{"formula": "decomposition of adsorbed Ru(PF3)5 to adsorbed Ru(PF3)4 and adsorbed PF3 on Ru(0001) with 3.8 preadsorbed N atoms per nm²", "case": "1.59 nm² cell", "xc": "RPBE//rev-vdW-DF2", "remark": "an adsorbed state may be short-lived; the barrier may be too high, as the path starts above the reactants' lowest state; further bonds break past the saddle", "reverse E_a relative to isolated adsorbed products [eV]": 2.96}
{"formula": "the reaction BH3* → BH2* + H* on Mo(110) precovered with 23.2 B per nm²", "case": "1.12 nm² cell", "xc": "RPBE//rev-vdW-DF2", "remark": "an adsorbed state may be short-lived", "reverse E_a relative to isolated adsorbed products [eV]": 0.46}
{"formula": "the reaction Rh(CO)4* → Rh(CO)3* + CO* on Rh(111) precovered with 4.0 CO per nm²", "case": "1.01 nm² cell", "xc": "RPBE//rev-vdW-DF2", "reverse E_a relative to isolated adsorbed products [eV]": 0.26}